LAK gives TaWTi2Si4 [Pmm2] (ε_biax = +2% in the (100) plane) a density of electronic states g(E) within roughly 0.2 eV on either side of the Fermi level of 0.453 states/eV per atom. r2SCAN+rVV10 gives 2H-TaSe2 [P63/mmc] a density of electronic states g(E) within roughly 0.2 eV on either side of the Fermi level of 0.764 states/eV per atom.